When the reaction O-H* + SiMe3(NHSiMe3) → O-SiMe3* + SiMe3(NH2) (SiMe3(NHSiMe3) = hexamethyldisilazane) on methylated amorphous SiO2 (a model of SiOCH), with 2.8 Si-CH3 and 1.4 OH per nm² (1.45 nm² cell) is calculated with optB88-vdW//r2SCAN+rVV10 (remark: r2SCAN+rVV10 missed its lab check on barriers; one patch of a glass that a learned potential made; the slab may have a lower form), the activation barrier relative to the adsorbed state is 0.74 eV and the ΔETS (vs. separated reactants) is -0.51 eV. When the etch step (*Ge)2(*GeH)SiF + HF(g) + H2O(g) → (*Ge)(*GeH)SiF2 + *GeH + H2O(g) (HF breaking the Si-Ge back bond, with H2O as the proton's relay; Ge in place of three of the site's Si neighbours) on (2×1)-reconstructed Si(100) carrying one H on every dimer atom (cell area 1.18 nm²) is calculated with rev-vdW-DF2//r2SCAN+rVV10 (remark: r2SCAN+rVV10 missed its lab check on barriers; a higher saddle may lie on the way; the saddle covers only a later part of the step), the Ea from the adsorbed state is 1.02 eV and the apparent activation barrier relative to the separated reactants is 0.24 eV. We ran HSE06-D3(BJ)//r2SCAN+rVV10 on the reaction N-H* + N-SiH2I* → (N)2SiH2* + HI (later ligand exchange; following N-H* + SiH2I2 → N-SiH2I* + HI; the grafted Si is bonded to one NH of the surface) on β-Si3N4(0001) surface with 6.0 NH2/nm² and 6.0 NH/nm² (surface supercell of 1.50 nm²) (remark: r2SCAN+rVV10 missed its lab check on barriers) and found that its energy barrier is 0.66 eV, its Ea,rev (from adsorbed products) is 0.73 eV and its overall barrier height, largest energy difference between any state and a later, higher one, counting desorption is 1.19 eV. When the reaction Br* + H* → HBr(g) (recombinative desorption) at neighbouring atoms of two dimers in one row (Si-Br and Ge-H) on otherwise H-terminated Si(001)-(2×1) (surface supercell of 2.36 nm²) is calculated with rev-vdW-DF2//r2SCAN+rVV10 (remark: r2SCAN+rVV10 missed its lab check on barriers; no saddle was found), the energy barrier is 2.81 eV.